Simulation summary

orthorhombic In2S2Se [Imm2] | DFT-PBEsol (remark: without LO-TO splitting) | highest zone-center phonon frequency 293 cm⁻¹
TaMo8 [I4/mmm], +1.5% shear strain between [001] and [100] | DFT-r2SCAN (remark: without LO-TO splitting) | highest zone-center phonon frequency 280 cm⁻¹
1T-NbSe2 [P-3m1], -0.75% uniaxial strain along [1-100] | GFN1-xTB (tight binding) (remark: without LO-TO splitting) | highest zone-center phonon frequency 274 cm⁻¹
TiCdGa2 [P4/mmm] | DFT-r2SCAN (remark: without LO-TO splitting) | highest zone-center phonon frequency 242 cm⁻¹